* Ba3Cd2Sb4Sr [Cm, no. 8]: SCAN (remark: doubtful: it includes the strain energy of another functional's geometry) energy of mixing from Ba2CdSb2 and Sr2CdSb2 in the Cmc21 structure -9.658 meV/atom